First-principles data

- clean Cu(111), surface Cu atom (bonded to 9 Cu, and to C and Co of the adsorbate; 0.1 Å above the adsorbate-free surface's top heavy atom; one of 2 alike) beside the adsorbed product of the step CCTBA → CO* + C11H10Co2O5* (CCTBA dissociates at its Co-C bond), θ = 1.14 nm⁻²: RPBE ΔSCF on r2SCAN+rVV10 geometries (remark: its lab check passed, but had no case like this; the product may have lower forms) Cu 2p3/2 core-level binding energy relative to E<sub>F</sub> (calibrated against one experimental peak) 932.83 eV, Cu 2p3/2 binding energy shift relative to the substrate peak 0.02 eV